formula, system, functional, remark, result
GaSb, "H dopant on a Sb site (H(Sb)), defect charge -2, off-center H resembling an interstitial next to a vacancy, scattering by free carriers excluded, 1e20 defects per cm³", HSE06 (partly with r2SCAN force constants) + T-matrix and Boltzmann transport, "the same calculation in r2SCAN missed its lab check on dopants that give free carriers; the defect's scattering is probably a little low; from a small supercell, whose images affect the defect strongly; rough, as an atom is too loosely held to be harmonic", "lattice thermal conductivity suppression (1 − κ_L/κ_L,0) at room temperature 78 %; thermal resistivity increment ΔW (300 K) 85 m K/kW"
amorphous ternary oxide containing indium and zinc in a mole ratio of 1 to 1, "Zn atom (neighbours O at 1.92, 1.98, 1.98 and 2.02 Å; nearest metal Zn at 3.06 Å; 4.19 Å from the defect) at interstitial H (charge 0; as H on metal; nearest metals Zn at 1.7 Å, In at 2.1 Å, In at 2.4 Å, In at 3.0 Å and In at 3.3 Å)", LAK on r2SCAN geometries, a learned potential made the glass; the structure isn't a minimum in HSE06; this form is never the stable one in HSE06, s-orbital spin population in the atom's PAW sphere -0.002 electrons; p-orbital spin population in the atom's PAW sphere 0.000 electrons; on-site d spin population (PAW sphere) 0.014 electrons
acidic Si-O hydrolysis of Si(OH)3-OAl(OH)2(H2O) (Al silicate cluster) with H3O⁺(aq), "plus 3 explicit H2O, etchant conc. 1 M, proceeding associatively", r2SCAN-D4/SMD//B3LYP-D4, "this method missed its lab check; the change with temperature is unreliable; the metal has fewer neighbors than in many solids, so may react far more easily than its film; the metal may hold too few waters; forms with a further bridge, which can be much lower, were left out", log10 of the per-bond transition state theory rate in s⁻¹ at 80 °C in 1 M etchant 1.7; log10 of the per-bond transition state theory rate in s⁻¹ at 160 °C in 1 M etchant 2.6
gas-phase dissociative ionization e⁻ + AcOMe → CH3CO⁺ + OCH3 + 2 e⁻, parent molecule: methyl acetate, CCSD(T)//ωB97X-D3(BJ), -, thermochemical threshold at 0 K 11.20 eV
Si-Si bond oxidation by H2O2 in water (silicon cluster model Si(SiH3)2F-SiH3), "stepwise oxidative pathway, 1 M etchant, 3 added explicit waters", r2SCAN-D4/SMD//B3LYP-D4, "this method missed its lab check; in ωB97M-V/SMD it lies below a neighboring minimum, so is no barrier from that side", "first transition-state free energy with respect to infinitely separated reactants (silicon–oxygen bond formation and hydrogen transfer, 25 °C) 35.2 kJ/mol"
HfO2-on-SiO2 dielectric stack on the (110) surface of silicon, O atom (bonded to 2 Si at 1.64 to 1.67 Å and 1 Hf at 2.21 Å; 0.5 Å into the amorphous SiO2 from the SiO2/HfO2 interface nearest the channel's upper face) in a stack, HSE06 ΔSCF, atoms' shifts narrowly missed their lab check; one small model of the interface, O 1s BE shift (vs. mean line inside the a-SiO2 on top of the channel) 0.81 eV
"capacitor at V = 0 (film: wurtzite GaN (0001), both electrodes: CoSi2 (111) with Si termination)", "8 cation monolayers, fluorite-structured CoSi2 epitaxially strained to the film, atomically sharp interfaces, single domain", r2SCAN+rVV10, "this method missed its lab check; an electrode reconstructed; a band edge is near the Fermi level in r2SCAN+rVV10, so carriers may spill into the film; includes any change in the interface's bonding", "Φ_n(P away from electrode) − Φ_n(P toward electrode) -0.92 eV; n-type SBH difference between polarization states (away from minus toward the electrode, scaled to large film thickness) -0.89 eV; effective electrode screening length (λ_eff) -0.029 Å"
monoclinic HfO2(-111) with hydroxyl coverages of 2.3 OH/nm² (terminal) and 2.3 OH/nm² (bridging), "reaction O-H* + Sn(NMe2)4 → O-Sn(NMe2)3* + HNMe2 (first ligand exchange), periodic surface cell, 1.31 nm²", r2SCAN+rVV10, -, Sn-O bond length of the newly formed bond in the product 2.07 Å
wurtzite-phase GaN(0001) layer between two rhodium (111) contacts held at the same potential, "8 cation layers thick, fcc Rh strained to match the film, abrupt interfaces, single domain", RPBE on r2SCAN+rVV10 geometries, not checked against measurements, electric field across the film thickness (negative when opposing the polarisation) 0.9 MV/cm
the gas-phase ion-pair formation e⁻ + GeCl(OH) → GeCl⁺ + OH⁻ + e⁻, -, r2SCAN-D4//ωB97X-D3(BJ), not checked against measurements, thermochemical threshold at 0 K 10.25 eV
MgO, Y dopant on a Mg site (Y(Mg)), r²SCAN, -, number of unpaired spins in charge state +1 0.0; number of unpaired spins in charge state 0 1
"bare Ge(100), with buckled dimers (p(2×2)) versus amorphous Al2O3 with 7.2 OH per nm²", "initial uptake of SiH2Cl2 with no inhibitor, precursor at 10 Pa", transition-state theory on r2SCAN+rVV10 (no better than guessing on published processes), "this method missed its lab check on sticking probabilities; first steps on ideal surfaces, not a film's selectivity; one patch of a glass that a learned potential made; the limits are for a further step that takes 1 s or no time; the slab has a lower form; this approach missed its lab check on selectivity; uptake on Al2O3 may be too high", lower limit on log10 of the uptake rate on the bare Ge surface normalized to that on Al2O3 at 400 °C -4.9; lower limit on log10 of the uptake rate on the bare Ge surface normalized to that on Al2O3 at 500 °C -6.1; lower limit on log10 of the uptake rate on the bare Ge surface normalized to that on Al2O3 at 600 °C -6.9; upper bound on log10 of the ratio of the uptake rate on bare Ge to that on Al2O3 at 400 °C -3.2; upper bound on log10 of the ratio of the uptake rate on bare Ge to that on Al2O3 at 500 °C -3.2; upper bound on log10 of the ratio of the uptake rate on bare Ge to that on Al2O3 at 600 °C -3.0
non-crystalline Si3N4 with 4.3 surface NH2 and 4.3 surface NH per square nanometer, "GeH4 adsorbed, simulation cell cross-section 1.16 nm²", transition-state theory on r2SCAN+rVV10, not checked against measurements; one patch of a glass that a learned potential made; the slab has a lower form, "molecular desorption activation energy from the local Arrhenius slope at 250 °C 0.22 eV; log10 of the pre-exponential factor for molecular desorption in s⁻¹ at 250 °C 14.6; lg(k_des/s⁻¹), molecular desorption, T = 150 °C 11.9; lg(k_des/s⁻¹), molecular desorption, T = 250 °C 12.4; lg(k_des/s⁻¹), molecular desorption, T = 350 °C 12.7; lg(k_des/s⁻¹), molecular desorption, T = 450 °C 12.9"
low-density a-InGaZnO4 (ρ = 5.24 g/cm³), "Ga atom (neighbours O at 1.92, 1.94 and 1.96 Å; nearest metal Zn at 3.09 Å; 1.81 Å from the defect) with the most spin in its sphere at an O vacancy holding one H (charge 0; as H on metal; the missing O was bonded to 2 Ga and 1 Zn; nearest metals Ga at 1.8 Å, Ga at 2.0 Å, Zn at 2.3 Å, In at 3.4 Å and In at 3.9 Å)", HSE06 on r2SCAN geometries, not checked against measurements; a learned potential made the glass; it may ionize in a larger cell; this method's Ga and In couplings were 30 to 70% too small in two measured radicals; the isotropic part lacks core polarization; this form is never the stable one in HSE06, isotropic average Tr(A)/3 of the ⁶⁹Ga hyperfine tensor 4183 MHz; ⁶⁹Ga principal HFCC (smallest in magnitude) 4114 MHz; intermediate-magnitude ⁶⁹Ga A-tensor principal component 4117 MHz; largest-magnitude principal value of the ⁶⁹Ga hyperfine tensor 4317 MHz
HfCl4 adsorbed on bare Pd(111), "coverage 0.95 per nm², intact", vdW-DF2, -, shortest adsorbate–surface Hf–Pd distance 2.95 Å
amorphous ternary oxide containing indium and zinc in a mole ratio of 1 to 5, "O atom (bonded to 2 In and 2 Zn; 2.72 Å from the defect) at an O vacancy holding one H (charge +1; as H on metal; the missing O was bonded to 3 In; nearest metals In at 2.1 Å, In at 2.2 Å, In at 2.9 Å, In at 3.5 Å and Zn at 3.6 Å)", r²SCAN, "not checked against measurements; a learned potential made the glass; without the cell's charged background, about 0.2 eV higher per unit of positive charge; with the core hole its sign may differ", initial-state O 1s core-level binding energy shift relative to the O average in the defect-free film 0.41 eV; defect-induced initial-state shift in the O 1s binding energy of the same atom 0.33 eV